DFT results

Calculations on AsBa3Pt [P2_1/c] with r²SCAN+rVV10 yield an electrons per atom (filled shells, Ba 5p) of 6.0, a band centre from the Fermi level (filled shells, Ba 5p) of -14.09 eV, an electrons per atom (filled shells, Pt 5d) of 9.5, a band centre from the Fermi level (filled shells, Pt 5d) of -2.84 eV, an electrons per atom (filled shells, As 4s) of 1.8 and a band centre from the Fermi level (filled shells, As 4s) of -9.82 eV.
Calculations on Fe2O5Ra2 [P4/mmm] with r²SCAN+U shifted to the HSE06 gap yield a refractive index at 589 nm (across c) of 2.33 and a refractive index at 589 nm (along c) of 2.18.